Simulation summary

## MnNiAs2O6 (R3m)
DFT (PBEsol) results
remark: doubtful: the cell and its end members may not have kept one structure
ΔH_mix relative to MnAsO3 (R3m) and NiAsO3 (R3m): -40.32 meV atom⁻¹